First-principles data

formula & space group & system & theory & remark & net magnetization [μB per atom] \\
\hline
CuFeBr2I2 & C2 & - & r2SCAN & - & 0.00 \\
Sr3ZrFeRuO9 & P3m1 & - & r2SCAN & doubtful & 0.27 \\
CaMnAsH & P4/nmm & at 5 GPa & LDA & - & 0.38 \\
CsMnCl3 & Pm-3m & +3% biaxial strain in the (001) plane & HSE06 & - & 0.00 \\